prereaction complex for gas-phase formation of Hf(NH$_2$)$_4$ and HCl from Hf(NH$_2$)$_3$Cl and NH$_3$ by protonolysis, singlet state | ωB97X-D3(BJ) | H-Cl distance (bond that the reaction forms): 3.10 Å | H-Cl Mayer bond order (bond that the reaction forms): 0.00
reaction CpNi(NO)(g) + HCl(g) → NiCl(NO)(g) + C5H6(g) | ωB97X-D3(BJ) | H-Cl distance (reacting bond in the second reactant): 1.28 Å | H-Cl Mayer bond order (reacting bond in the second reactant): 0.99
intermediate in the Rh(SiCl3)(PF3)2 + HCl channel of the gas-phase RhCl(PF3)2 + SiHCl3 reaction, singlet, Rh–Cl not yet broken, Rh–Si already formed, no other reacting bond present | ωB97X-D3(BJ) | H-Cl distance (bond that the reaction forms): 3.84 Å | H-Cl Mayer bond order (bond that the reaction forms): 0.04
transition state for the gas-phase protolysis reaction MoCl$_5$ + CH$_3$CH$_2$OH → Mo(CH$_3$CH$_2$O)Cl$_4$ + HCl, doublet PES | ωB97X-D3(BJ) | H-Cl distance (forming bond): 1.46 Å | H-Cl Mayer bond order (forming bond): 0.63
prereaction complex for gas-phase formation of Sn(OOH)Cl and HCl from SnCl$_2$ and H$_2$O$_2$ by protonolysis, singlet state | ωB97X-D3(BJ) | H-Cl distance (bond that the reaction forms): 2.23 Å | H-Cl Mayer bond order (bond that the reaction forms): 0.10
prereaction complex for gas-phase formation of Hf(OH)$_2$Cl$_2$ and HCl from Hf(OH)Cl$_3$ and H$_2$O by protonolysis, singlet state | ωB97X-D3(BJ) | H-Cl distance (bond that the reaction forms): 2.66 Å | H-Cl Mayer bond order (bond that the reaction forms): 0.02
transition state for the gas-phase protolysis reaction WO(CH$_3$O)$_3$Cl + CH$_3$OH → WO(CH$_3$O)$_4$ + HCl, on the singlet potential energy surface | ωB97X-D3(BJ) | H-Cl distance (forming bond): 1.40 Å | H-Cl Mayer bond order (forming bond): 0.73